Simulation summary

Calculations on a neutral Sr interstitial in SrMg2N2 (P-3m1) (30-atom cell, from the pure elements) with PET-OMat-S (machine-learned potential) yield an E_form of 6.70 eV. With PBEsol+D3(BJ), we obtain for the (0001) surface of CaMg2Bi2 (P-3m1) (7.6 Å film) an E_vac − E_CBM of 3.19 eV. With optB88-vdW, we obtain for the (0001) surface of B6P (#166) (7.9 Å film) an E_vac − E_CBM of 4.43 eV. Calculations on Hf3SnSe3S5 (#8) with DFT-LDA (remark: doubtful: it includes the strain energy of another functional's geometry) yield a ΔHf of -1.22 eV/atom. Calculations on Ti3Ta3Al2C4 (#156) with r²SCAN yield a ΔHf of -0.83 eV/atom. With GGA-PBEsol, we obtain for SnGe (P3m1) a near-Fermi-level density of states (DOS, window half-width ≈ 0.4 eV) of 0.148 states/eV per atom. Calculations on Al substituting for Sn (site 1 of 2) in a sheet of CdSn3O4 (16.7% Al) with PBE+D3(BJ) (remark: doubtful: the average over energy may be far from the value at the Fermi level itself, and can even change the other way) yield a near-Fermi-level density of states (DOS, window half-width ≈ 0.4 eV) of 0.176 states/eV per atom. Calculations on S_W (q = 0) (site 4 of 4) in ordered WSe1.25S0.75 (#8) (24-atom cell, from the pure elements) with r2SCAN+D3(BJ) yield an E_form of 5.35 eV.